formula & space group & case & functional & remark & three-axis average of the transverse orbital MR at a field-mean free path product of 100 T nm [%] & three-axis average of the transverse orbital MR at a field-mean free path product of 1000 T nm [%] & longitudinal orbital MR (three-axis average, field × mean free path = 100 T nm) [%] & longitudinal orbital MR (three-axis average, field × mean free path = 1000 T nm) [%] \\
\hline
tetragonal YB$_2$C$_2$ & P4/mbm & r2SCAN lattice parameters and atomic positions & HSE06 + Boltzmann transport with a constant mean free path & not checked against measurements & 0.52 & 18 & 0.19 & 7.1 \\